First-principles data

Pb$_{4}$SnTeS$_{4}$ (R3m) | HSE06+D3 | formation energy: -0.53 eV/atom
ScAuGe (P6$_{3}$mc) | r2SCAN | formation energy: -0.79 eV/atom